Simulation summary

Cd₆Zn₂SSe₇ [P3m1, trigonal], +4.5% equibiaxial strain in (0001); HSE06 hybrid DFT; mean atomic volume 29 Å^3/atom